Computed values

## Ge-Si bond oxidation by H2O2 + F⁻ (aqueous, SiGe cluster model Ge(SiH3)(OH)2-SiH3), nonconcerted oxidation, 3 additional explicit H₂O, 1 M preformed etchant complex
r²SCAN-D4/SMD//B3LYP-D4 results
remark: this method missed its lab check; the change with temperature is unreliable; ωB97M-V's barriers for Ge and SiGe are far above those from measured etch rates
decadic logarithm of the Eyring–Polanyi rate per bond in s⁻¹ at 80 °C with the pre-formed etchant complex at 1 mol dm⁻³: 3.0